First-principles data

Q: What does SOGGA give for Pt4Pd3 (space group Immm)?
A: The density of electronic states g(E) within roughly 0.4 eV on either side of the Fermi level is 1.626 states/eV per atom.

Task: estimate the r2SCAN+D3(BJ)-ATM result for rhombohedral Ti$_{3}$AgS$_{6}$(11$\bar{2}$0) surface (space group R$\bar{3}$, rhombohedral) (8.8 Å slab).
Answer: electron work function 5.4 eV

Task: estimate the HSE06 result for rhombohedral TlTaF$_{6}$(11$\bar{2}$0) surface (space group R$\bar{3}$m, rhombohedral) (3.9 Å slab).
Answer: computed VBM–CBM gap 6.5 eV

Q: What does PBEsol+SOC give for orthorhombic Zr$_{2}$InAl(110) surface (space group Pmmm, orthorhombic) (10.0 Å slab)?
A: The electron work function is 4.2 eV.

Task: estimate the r²SCAN result for a v$_{\mathrm{K}}^{0}$ center in tetragonal K$_{2}$NaTiOF$_{5}$ (space group I4mm, tetragonal) (30-atom supercell).
Answer: computed largest energy gap near the Fermi level 2.211 eV and computed energy of the lowest unoccupied state relative to the highest occupied state 0.768 eV

Q: What does AM05 give for a Fe$_{\mathrm{Cr}}$ center in cubic TaWCr$_{2}$ (space group Fm$\bar{3}$m, cubic) (site fraction 1/16)?
A: The energy of substitution is 0.0 eV.

Q: What does rVV10 give for monoclinic Ti$_{2}$MnSeS$_{5}$ (space group Cm, monoclinic)?
A: The cell volume per atom is 20 A^3/atom.

Q: What does PBEsol give for cubic Nb$_{4}$SnSe$_{8}$ (space group F$\bar{4}$3m, cubic)?
A: The cell volume per atom is 22 A^3/atom.